Simulation summary

Q: What does vdW-DF2 give for W₄CuAgGa₂ (Pm)?
A: The mean density of states in a window of roughly ±0.2 eV centred on EF is 0.473 states/eV per atom.